Relaxed structures from a DFT study of these cases:
- bulk polar (Pca21) Hf0.5Zr0.5O2; ordered alloy, stress-free
- bulk rock-salt HfN; stress-free
- a shorted capacitor of polar (Pca21) Hf0.5Zr0.5O2 (001) between Hf-ended HfN(111) electrodes; 8 cation planes thick, ordered alloy, rock-salt HfN strained to fit the film, abrupt single-domain model

They can include metastable forms, forms that only their symmetry keeps from distorting, and reference structures, such as a clean host or a free molecule. Many lattices were held, and may come from another functional. Learned potentials proposed many of the starting structures, and made any amorphous part.

A periodic stack of film and electrode (64 Hf, 30 N, 96 O and 24 Zr atoms), relaxed in r2SCAN+rVV10 with its third lattice vector free:
214
Lattice="5.2453 0 0 0.0046 15.1053 0 1.6488 5.6888 31.3113" pbc="T T T"
Zr 2.368 12.731 0.046
O 3.517 6.131 0.737
O 3.495 1.062 0.784
O 0.846 1.588 0.834
O 0.915 6.64 0.802
O 3.409 11.11 0.754
O 0.73 11.715 0.847
O 4.038 3.666 1.061
O 1.39 4.047 1.08
O 4.032 8.671 1.131
O 1.375 9.147 1.089
O 3.997 13.721 1.079
O 1.357 14.166 1.207
Hf 5.359 2.718 2.438
Zr 2.744 5.117 2.384
Hf 0.154 7.733 2.431
Zr 2.733 10.115 2.456
Hf 5.339 12.807 2.489
Zr 2.736 15.183 2.469
O 1.859 1.722 3.239
O 4.502 6.116 3.23
O 1.88 6.743 3.245
O 1.855 11.792 3.231
O 4.491 1.089 3.27
O 4.473 11.148 3.262
O 3.772 3.748 3.658
O 1.132 4.083 3.672
O 3.795 8.763 3.705
O 1.146 9.111 3.692
O 3.779 13.81 3.698
O 1.141 14.154 3.743
Zr 2.429 2.732 4.978
Hf 5.047 5.078 4.965
Zr 2.433 7.755 4.995
Hf 5.04 10.104 4.987
Zr 2.416 12.787 5.003
Hf 5.043 15.154 5.007
O 3.31 6.074 5.727
O 3.3 11.097 5.735
O 3.296 16.14 5.734
O 0.674 1.71 5.752
O 0.677 6.739 5.759
O 0.67 11.773 5.762
O 4.015 3.711 6.228
O 1.37 4.093 6.226
O 4.012 8.746 6.263
O 1.369 9.124 6.255
O 4.009 13.773 6.259
O 1.364 14.153 6.273
Hf 5.374 2.733 7.51
Zr 2.745 5.086 7.509
Hf 5.383 7.775 7.516
Zr 2.752 10.13 7.53
Hf 5.384 12.807 7.535
Zr 2.755 15.153 7.528
O 1.883 1.749 8.23
O 4.499 6.113 8.272
O 1.871 6.777 8.271
O 4.511 11.129 8.29
O 1.89 11.823 8.255
O 4.506 16.167 8.282
O 3.811 3.73 8.765
O 1.165 4.106 8.754
O 3.813 8.76 8.808
O 1.17 9.136 8.807
O 3.823 13.789 8.802
O 1.177 14.172 8.81
Zr 2.442 2.698 10.035
Hf 5.056 5.086 10.02
Zr 2.426 7.771 10.061
Hf 5.039 10.102 10.063
Zr 2.433 12.816 10.076
Hf 5.038 15.14 10.073
O 0.659 16.841 10.743
O 3.312 6.097 10.783
O 3.31 11.104 10.818
O 0.686 11.767 10.791
O 3.319 16.154 10.833
O 0.689 6.732 10.864
O 4.007 3.752 11.287
O 1.379 4.093 11.261
O 4.001 13.775 11.343
O 1.36 14.158 11.347
O 4.012 8.742 11.366
O 1.367 9.119 11.359
Hf 5.377 2.767 12.509
Zr 2.735 5.097 12.555
Hf 5.396 7.777 12.613
Zr 2.77 10.109 12.616
Hf 5.396 12.764 12.567
Zr 2.782 15.114 12.694
O 1.838 16.873 13.204
O 1.895 11.796 13.348
O 4.475 6.13 13.384
O 1.849 6.754 13.433
O 4.53 11.071 13.392
O 4.507 16.228 13.4
O 3.844 3.728 13.807
O 1.195 4.127 13.754
O 3.935 13.65 13.84
O 1.15 14.147 13.838
O 3.84 8.709 13.941
O 1.212 9.144 13.921
Zr 2.466 17.692 14.979
Hf 5.029 5.023 15.075
Zr 2.409 12.911 15.108
Hf 4.959 15.126 15.085
Zr 2.364 7.776 15.212
Hf 4.987 10.045 15.165
O 1.015 6.374 16.147
O 3.655 6.372 16.107
O 1.059 11.397 16.057
O 3.693 11.456 16.086
O 1.131 3.82 16.159
O 1.103 16.463 16.192
O 3.887 16.618 16.176
O 3.758 3.912 16.324
O 3.852 13.927 16.414
O 1.035 8.856 16.452
O 3.711 8.952 16.496
O 1.115 13.897 16.468
Zr 2.541 15.34 17.164
Hf 4.94 7.475 17.433
Hf 5.022 12.483 17.413
Zr 2.371 5.102 17.464
Zr 2.327 10.244 17.548
Hf 5.077 17.907 17.475
O 4.138 10.877 18.664
O 1.447 12.16 18.692
O 4.082 16.527 18.741
O 1.587 18.113 18.653
O 4.171 13.679 18.888
O 1.546 15.172 18.919
Hf 5.887 4.631 20.041
Hf 3.261 18.2 20.111
Hf 3.319 6.182 20.156
Hf 3.349 9.193 20.207
Hf 5.901 10.671 20.176
Hf 3.262 12.183 20.214
Hf 5.911 16.697 20.197
Hf 5.982 7.682 20.255
Hf 5.925 13.69 20.253
Hf 3.314 15.171 20.26
N 4.166 4.612 21.497
N 1.548 6.108 21.531
N 4.168 16.737 21.55
N 1.539 18.24 21.496
N 4.208 7.664 21.557
N 1.567 9.2 21.581
N 4.16 10.701 21.586
N 1.537 12.165 21.598
N 4.173 13.677 21.614
N 1.542 15.212 21.594
Hf 5.045 6.137 22.837
Hf 2.428 4.641 22.862
Hf 2.443 7.648 22.878
Hf 5.041 9.162 22.891
Hf 2.415 10.658 22.927
Hf 5.041 12.177 22.918
Hf 2.415 13.706 22.923
Hf 5.038 15.225 22.911
Hf 2.428 16.731 22.9
Hf 5.062 18.238 22.868
N 5.927 7.637 24.105
N 5.936 4.636 24.244
N 5.928 16.722 24.237
N 3.314 18.246 24.246
N 3.308 6.142 24.284
N 3.287 9.153 24.312
N 5.917 10.681 24.305
N 3.287 12.184 24.289
N 5.913 13.689 24.271
N 3.298 15.196 24.266
Hf 1.558 15.22 25.629
Hf 4.188 16.712 25.593
Hf 1.575 18.191 25.618
Hf 1.562 6.059 25.662
Hf 4.107 7.654 25.687
Hf 1.54 9.216 25.69
Hf 4.173 10.686 25.719
Hf 1.542 12.213 25.7
Hf 4.173 13.704 25.665
Hf 4.221 19.733 25.668
O 5.926 7.617 26.445
N 2.394 10.724 27.021
N 5.017 12.249 27.002
N 2.434 13.734 26.988
N 5.07 15.194 26.965
N 2.458 16.683 26.955
N 5.076 18.185 26.957
N 2.471 19.695 26.995
N 4.906 9.372 27.206
N 4.946 5.867 27.283
N 2.7 7.62 27.294
Hf 5.952 16.672 28.298
Hf 3.331 18.14 28.29
Hf 5.863 10.777 28.381
Hf 3.244 12.25 28.409
Hf 5.961 13.716 28.412
Hf 3.357 15.196 28.351
Hf 6.021 19.629 28.404
Hf 5.938 7.621 28.467
Hf 3.239 9.259 28.466
Hf 3.309 6.088 28.552
O 5.058 18.122 29.636
O 2.458 16.666 29.677
O 2.472 13.92 29.848
O 5.199 15.189 29.846
O 2.558 19.508 29.878
Zr 4.152 13.379 31.18
Hf 6.749 5.772 31.269
Zr 4.109 8.282 31.269
Hf 6.796 10.776 31.296
Hf 6.726 15.781 31.29
